GaAlPSb in Pm, zinc substitutional on aluminum (Zn_Al) (site 1 of 3), sublattice concentration 1/12
functional: DFT (r2SCAN)
substitutional energy: 0.66 eV

Sr2AuIn7 in P4mm
functional: r2SCAN+rVV10
electronic density of states near the Fermi level (within about 0.4 eV): 0.282 states/eV per atom

YAuO in P4/nmm, (100) surface, 7.6 Å film
functional: DFT (r2SCAN)
CBM depth below vacuum: 3.13 eV

LaZnPS in R-3m
functional: DFT (PBEsol)
volume: 22.3 Å³/atom

BaRhCoSn2 in P4/nmm
functional: DFT (r2SCAN)
electronic density of states near the Fermi level (within about 0.4 eV): 0.850 states/eV per atom

gamma′-TaCo3, beryllium substitutional on cobalt (Be_Co), x_Be = 4.17%
functional: DFT (PBEsol)
electronic density of states near the Fermi level (within about 0.4 eV): 1.018 states/eV per atom

Pd2NiAu in P4/mmm, silver substitutional on gold (Ag_Au), x_Ag = 12.5%
functional: PBEsol+DMFT
largest persistent d-electron local moment in the paramagnet: 0.858 μ_B
maximum instantaneous local moment of a d shell: 1.064 μ_B

(010) InAl3P2As2 surface in Cm, film 10.0 angstroms in thickness
functional: N12-SX
computed minimum vertical band gap: 1.875 eV

Y6As5Bi in C2/m
functional: vdW-DF3-opt2
electronic density of states near the Fermi level (within about 0.4 eV): 0.144 states/eV per atom

CoNi4Cu5 in C2/m
functional: EAM (force field)
bulk modulus B0: 142 GPa

(110) MgAg2Cu surface in Fm-3m, film 4.4 angstroms in thickness
functional: rev-vdW-DF2
remark: doubtful
electronic density of states near the Fermi level (within about 0.2 eV): 0.417 states/eV per atom

RbGaSbH in P3m1, (11-20) surface, 10.9 Å film
functional: DFT (PBEsol)
computed minimum vertical band gap: 1.679 eV